a-In-Ga-O (cation ratio In:Ga = 1:2), In atom (with a share of the trapped electrons; neighbours O at 2.12, 2.15, 2.22 and 2.25 Å; nearest metal Ga at 2.64 Å; 3.7 Å from the defect) at interstitial H (charge -1; as a hydroxyl; nearest metals Ga at 2.4 Å, Ga at 2.5 Å, Ga at 2.8 Å, In at 2.9 Å and In at 3.2 Å) by r²SCAN ΔSCF (remark: not checked against measurements; a learned potential made the glass; metals trap two of the electrons, and in HSE06 such forms are almost never as stable as charge +1; includes a lasting rearrangement of the glass; without the cell's charged background, about 0.2 eV higher per unit of positive charge) -> In 3d core-level binding energy shift relative to the In average in the defect-free film -0.43 eV
gas-phase dissociative electron attachment e⁻ + AsMe2(OiPr) → AsMe2 + OiPr⁻ by CCSD(T)//ωB97X-D3(BJ) (remark: not checked against measurements) -> 0 K thermochemical limit for the reaction 1.41 eV
HfO₂(001) (monoclinic, clean surface), surface O atom (bonded to 2 Hf; 0.2 Å below the adsorbate-free surface's top heavy atom) beside reacted SiCl4 (split into Cl3Si (on Hf and O) and Cl (on Hf)), surface concentration Γ = 0.95 nm⁻² by HSE06 ΔSCF on r²SCAN+rVV10 geometries (remark: its lab check passed, but had no case like this; the surface is metastable, as it has a lower form; includes a rearrangement of the slab; other products may be lower) -> O 1s BE (vs. E_vac of the adsorbate-free surface, one-point calibration to experiment) 534.98 eV, O 1s core-level shift with respect to the substrate line -1.07 eV
oxidative addition reaction IrCl₃ + SiH₂Cl₂ → IrH(SiHCl₂)Cl₃ in the gas phase by ωB97M-V//ωB97X-D3(BJ) (remark: this method missed its lab check on transition metals' reaction enthalpies; a species has a lower, rearranged form; strong spin-orbit coupling is left out; a species is a high-lying triplet, not what would really form) -> heat of reaction ΔH at 298 K -94.2 kJ/mol, ΔG_rxn (100 °C, 1 bar) -31.2 kJ/mol, ΔG_rxn (200 °C, 1 bar) -13.7 kJ/mol, ΔG_rxn (300 °C, 1 bar) 3.7 kJ/mol, ΔG_rxn (400 °C, 1 bar) 21.0 kJ/mol
one Sc atom on free-standing monolayer 1T-PtS2 with two S vacancies, one in each face and as close as they can be by r²SCAN+rVV10 (remark: this method missed its lab check; the empty opening is metastable) -> E_TS − E_free atom for penetration through the sheet -6.44 eV, energy of the penetration transition state referenced to bulk Sc -2.24 eV, energy relative to an adatom on the pristine sheet at the transition state for passing through -1.84 eV
free-standing 1H-MoS₂ monolayer with one top-face S monovacancy and a single F atom on the sheet by r²SCAN+rVV10 (remark: r2SCAN+rVV10 missed the one such barrier measured; bonds of the sheet break open) -> TS energy for crossing the sheet (free-atom reference) 1.50 eV, energy at the penetration saddle point, ½ F₂ reference 2.35 eV, energy relative to an adatom on the pristine sheet, at the transition state for passing through 2.89 eV
In₂O₃ (amorphous), 12 non-hydroxyl O atoms (those within 4 Å of the defect) at interstitial H (charge -1; as a hydroxyl; nearest metals In at 2.6 Å, In at 2.7 Å, In at 2.7 Å, In at 2.9 Å and In at 3.5 Å) by r²SCAN (remark: not checked against measurements; a learned potential made the glass; it may ionize in a larger cell; metals trap two of the electrons, and in HSE06 such forms are almost never as stable as charge +1; includes a lasting rearrangement of the glass; without the cell's charged background, about 0.2 eV higher per unit of positive charge) -> mean O 1s binding energy shift in the initial-state approximation, relative to the same atoms without the defect -0.14 eV
hydrolysis of the In–Sb bond in the InSb cluster model In(OH)₂(H₂O)-SbH₂ by H2O in aqueous solution, hydrolysis in pure water, 3 additional explicit water molecules by ωB97M-V/C-PCM//B3LYP-D4 (remark: this method missed its lab check; B3LYP-D4 and ωB97M-V disagree, so the saddle may be misplaced; the metal has fewer neighbors than in many solids, so may react far more easily than its film; the metal may hold too few waters; ωB97M-V's barriers on metals are below measured ones) -> overall free-energy barrier ΔG‡ (25 °C, largest climb from the reactants or any earlier minimum) 119.8 kJ/mol, lg(k/s⁻¹) per bond from Eyring theory in pure H2O at 25 °C -8.2
breaking of the silicon-silicon bond in SiH₂(SiH₃)-SiH₃ (a molecular model of silicon) by the F⁻ ion in water, 1 M etchant, 2 more waters treated explicitly, associative channel by ωB97M-V/SMD//B3LYP-D4 (remark: this method missed its lab check; no saddle was found, so a constrained structure stands in for it) -> electronic energy of TS2 (Si–Si bond cleavage) relative to separated reactants 36.5 kJ/mol
restructured form of amorphous Al₂O₃ with F, one impact of a neutral 35 eV Ar atom, incident at 90° to the surface plane, undeflected path 1.32 Å from F and 1.45 Å from Al, respectively 0.7 Å above and 0.5 Å below the highest host atom, depth positive below that atom, target temperature 0 K by r²SCAN molecular dynamics (remark: one trajectory, not a mean; a learned potential made the glass) -> kinetic energy of the target slab 205.7 fs into the simulation 12.39 eV
an adlayer of Me-amd on Al/Cu-terminated η2-CuAl(001) (axes b < c < a), 1.48 nm² cell, Me-amd: N,N'-dimethylacetamidinate by RPBE//rev-vdW-DF2 (remark: not checked against measurements; the surface itself rearranges; at best metastable in rev-vdW-DF2; a forced packing, past saturation; may be far too high, as forms that rebuild the surface were set aside) -> average formation energy ΔE_form per adsorbed species at 4.7 adsorbates/nm², with gaseous CH₄, NH₃ and H₂ as references 6.46 eV
amorphous phase of InGaZnO₄ (3 K/ps quench), O atom (bonded to 1 In, 1 Ga and 2 Zn; to 1 In and 3 Zn without the defect; 2.91 Å from the defect) at an O vacancy with one H 2.1 Å away (charge -1; as H on metal; the missing O was bonded to 2 In, 1 Ga and 1 Zn; the metals nearest to the vacant site are In at 1.3 Å, In at 2.1 Å, Ga at 2.3 Å, Zn at 2.7 Å and Ga at 3.4 Å) by r²SCAN (remark: such values missed their lab check; a learned potential made the glass; metals trap two of the electrons, and in HSE06 such forms are almost never as stable as charge +1) -> ¹⁷O quadrupole coupling constant (C_Q) 2.50 MHz, asymmetry parameter η of the electric field gradient tensor 0.77